Within LDA (VWN), YCaS<sub>2</sub> (P6<sub>3</sub>/mmc) is found to have a density of states within about 0.2 eV of the Fermi level of 0.354 states/eV per atom.

Within PET-OMAD-S (machine-learned potential), aluminum niobate (Pnc2) is found to have a volume of 10 Å³/atom.

rhombohedral graphite (carbon) (+2.25% shear strain between [1-100] and [11-20]) was studied in rVV10, where its lowest optical phonon at the zone centre (negative if imaginary) equals 859.6 cm⁻¹.

trigonal ScLiCs₂Cl₆ (P3̄m1) (cell parameters taken from Cs₂LiAlCl₆) was studied in r2SCAN, where its static dielectric constant equals 7.

Co<sub>4</sub>PdLa (Cmmm) was studied in r2SCAN, where its density equals 8.578 g/cm³, its mean distance to the nearest neighbour equals 2.531 Å, its lattice constant a equals 4.781 Å, its lattice constant b equals 9.741 Å, its lattice constant c equals 3.999 Å and its mean distance from the Co site to its first shell of neighbours equals 2.585 Å.

GaInS<sub>2</sub> (Ima2) was studied in PET-MAD-S 1.6 (machine-learned potential), where its volume equals 24 Å³/atom.

CdCN2 (R-3m) was studied in PET-OMat-S (machine-learned potential) (remark: without LO-TO splitting), where its highest zone-center phonon equals 2027 cm-1.

Al<sub>2</sub>In<sub>2</sub>P<sub>3</sub>As (R3m) was studied in GFN1-xTB (tight binding), where its volume equals 24 Å³/atom.

sodium indate (R-3m) was studied in LDA (remark: doubtful), where its hole mass (harmonic mean over directions) equals 1.322 m_e.

Within r2SCAN, HgZnMgO<sub>3</sub> (P2/m) (-2% uniaxial strain along [001]) is found to have an energy relative to the unstrained cell of 0.938 meV/atom and a uniaxial stress, positive in tension of -1.410 GPa.

LiSn2I5 (C2) (+2% uniaxial strain along [100], other dimensions held) was studied in r2SCAN, where its energy relative to the unstrained cell equals 0.992 meV/atom and its uniaxial stress, positive in tension equals 0.384 GPa.

Al<sub>5</sub>C<sub>3</sub>N (P6<sub>3</sub>mc) (-1% uniaxial strain along [11-20]) was studied in PBEsol, where its lowest optical phonon at the zone centre (negative if imaginary) equals 80.21 cm⁻¹, its mean electronic relative permittivity equals 7.247 and its long-wavelength refractive index (mean over directions) equals 2.692.

CuMgKSe<sub>2</sub> (P2/c) (at 6 GPa) was studied in PBEsol, where its volume equals 21 Å³/atom.

SnHfO<sub>4</sub> (I4<sub>1</sub>/amd) was studied in BEEF-vdW, where its lowest optical phonon at the zone centre (negative if imaginary) equals 73.25 cm⁻¹.

Within HSE06, CaLaZnNbO6 (P1) is found to have a bulk modulus of 151 GPa.

RuBaAs<sub>2</sub> (R-3m) was studied in HSE06, where its calculated band gap equals 0.0 eV.

Within PBEsol, AlTi<sub>2</sub>TaB<sub>8</sub> (P6/mmm) is found to have a density of states within about 0.4 eV of the Fermi level of 0.207 states/eV per atom, a shear modulus (Hill average) of 191.3 GPa, a Young's modulus (Hill average) of 457.1 GPa, an elastic constant C11 of 626.3 GPa, an elastic constant C12 of 89.72 GPa and an elastic constant C13 of 101.6 GPa.

Within vdW-DF3-opt2, Pb2Be4S3Se3 (P3m1) is found to have a volume of 21 Å³/atom.

Within HSE06, Sc3Si (P63/mmc) (remark: without LO-TO splitting) is found to have a highest zone-center phonon of 302 cm-1.

Within LDA, tin sesquisulfide (R-3m) is found to have a density of states within about 0.2 eV of the Fermi level of 0.292 states/eV per atom.

Within r2SCAN, FePd (I41/amd) (+0.5% biaxial strain in the (001) plane) is found to have a magnetic moment of 1.8 μB/atom. In experiments on unstrained FePd (disordered fcc, Fm-3m), the saturation moment per atom is 1.5 μB (298 K, atomically disordered).

Within PBEsol, Ni<sub>2</sub>Y<sub>2</sub>GeSi (P-6m2) is found to have a density of states within about 0.2 eV of the Fermi level of 0.859 states/eV per atom, a shear modulus (Hill average) of 44.57 GPa, a Young's modulus (Hill average) of 116.8 GPa, an elastic constant C11 of 211.5 GPa, an elastic constant C12 of 95.50 GPa and an elastic constant C13 of 92.31 GPa.

Within r2SCAN, RuYSi (P-6m2) is found to have a volume of 20 Å³/atom.

Within GAM, NbOsAs (F-43m) is found to have a Poisson's ratio (Hill average) of 0.330, a longitudinal speed of sound in a polycrystal of 4.965 km/s, a transverse speed of sound in a polycrystal of 2.504 km/s and an elastic Debye temperature of 320.4 K.